First-principles data

[r²SCAN+rVV10] Pb(OH)3 [P3]: formation energy from the elements = -1.06 eV atom⁻¹
[DFT-PBE] Pb2GaF7 [I-42d]: formation energy from the elements = -2.36 eV atom⁻¹
[r²SCAN+U] MnRuO4 [P2/c]: net magnetic moment μ = 0.17 μB per atom
[DFT-r2SCAN] EuMg(CO3)2 [R32]: formation energy from the elements = -2.27 eV atom⁻¹